First-principles data

Crystal  Space group  System  Theory  Result
Ti4CoPd  P4/mmm  (101) surface, 11.4 Å film  DFT (PBEsol)  density of states within about 0.2 eV of the Fermi level 0.986 states/eV per atom; largest spin moment on one atom 0.000 μB
Pt2PdIn4  -  thin film exposing the (10-11) face, slab thickness of about 7 Å, indexed in the ordered cell, In atoms nearest the surface replaced with Ga  TM  density of states within about 0.2 eV of the Fermi level 0.378 states/eV per atom
CoPtSe4  No. 10  two-dimensional structure, 2 ML  DFT (PBEsol)  density of states within about 0.2 eV of the Fermi level 0.685 states/eV per atom
Cu2O  P43212  (101) surface, 3.5 Å film  HSE06 hybrid DFT  density of states within about 0.2 eV of the Fermi level 0.436 states/eV per atom